Calculated properties

According to PBEsol+DMFT, a neutral native vanadium interstitial in Ag3Mn3VSe8 in R-3m, rhombohedral (30-atom simulation cell) has a largest screened d-shell local moment in the paramagnetic phase of 3.978 Bohr magnetons and a largest instantaneous d-electron local moment of 4.093 Bohr magnetons.
According to PBEsol+DMFT, NiCuIn3 in P3m1, trigonal has a largest screened d-shell local moment in the paramagnetic phase of 0.026 Bohr magnetons and a largest instantaneous d-electron local moment of 0.933 Bohr magnetons.